We ran PBEsol on HSE06 geometries on a complex of Si substituting for Hf and the Cu interstitial in m-HfO2 (charge +2, spin 1/2, about C1 symmetry, nucleus: Cu with 5 O at 1.91 to 2.24 Å, 1 Si at 2.52 Å and 1 Hf at 2.74 Å, part of the defect and with the most spin) (remark: transition-metal guests' couplings missed their lab check; the orbital term is left out, and may be large) and found that its dipolar ⁶³Cu hyperfine coupling A_dip (A∥ = A_iso + 2A_dip) is -209 MHz.